Simulation summary

We ran ωB97X-D3(BJ) on the transition state of the gas-phase protolysis NbCl4I + HI → NbCl3I2 + HCl (singlet path) and found that its H-Cl distance (forming bond) is 1.64 Å and its H-Cl Mayer bond order (forming bond) is 0.34.

We ran ωB97X-D3(BJ) on the transition state of the gas-phase protolysis ZrCl3F + HF → ZrCl2F2 + HCl (singlet path) and found that its H-Cl distance (forming bond) is 1.51 Å and its H-Cl Mayer bond order (forming bond) is 0.54.

We ran ωB97X-D3(BJ) on the transition state for the protolysis reaction VCl4 + HN(CH3)2 → V(N(CH3)2)Cl3 + HCl in the gas phase (on the doublet surface) and found that its H-Cl distance (forming bond) is 1.46 Å and its H-Cl Mayer bond order (forming bond) is 0.66.